Simulation summary

silver plumbite (space group C2/c)
functional: r2SCAN+rVV10
formation energy from the elements: -0.65 eV/atom